Computed values

Calculations on a near-interface O vacancy with added NH, for a-La2O3 on a-SiO2 (1.8 Å into the amorphous La2O3 from interface 1) with HSE06 (remark: one site in one model; a metastable level; the glass itself may hold the carrier; this method missed its lab check) yield a (0/-1) charge transition level above the VBM of amorphous La2O3 of 4.35 eV.
Calculations on a pair made of a Cl dopant on a C site and a P dopant on a Si site in 4H-SiC (4H polytype, charge -1, spin 1/2, on the hexagonal site of C and the quasi-cubic site of Si, about C1 symmetry, nucleus: P with 3 C at 1.80 to 1.81 Å and 3 Si at 2.47 to 2.48 Å, part of the defect, 4.19 Å from the atom with the most spin) with r²SCAN on HSE06 geometries (remark: rough, as it's sensitive to the k-mesh; the isotropic part lacks core polarization) yield an isotropic ³¹P hyperfine coupling constant of 1.81 MHz and a ³¹P anisotropic hyperfine coupling constant b (A∥ = a + 2b) of 1.84 MHz.
With PBEsol ΔSCF on r²SCAN+rVV10 geometries, we obtain for a surface N atom (bonded to H and Al, and to Sn of the adsorbate; accepting an H bond from N; level with the adsorbate-free surface's top heavy atom) beside the adsorbed product of the step N-H* + Sn(NMe2)4 → N-Sn(NMe2)3* + HNMe2 on AlN(10-10) with one NH2 on each surface Al atom and one H on each surface N atom (coverage 1.08 per nm²) (remark: its lab check passed, but had no case like this; the product may have lower forms) an EB(N 1s) (adsorbate-free surface E_vac = 0, calibrated to one experimental line) of 400.51 eV and a ΔBE(N 1s) vs. the substrate peak of -0.43 eV.
Calculations on Os migration by the vacancy mechanism in VN in P-6m2 (on N's site, paired with a vacancy of N) with PBEsol on r²SCAN geometries (remark: the same calculation in r2SCAN missed its lab check) yield a diffusion activation energy at constant vacancy concentration of 1.84 eV.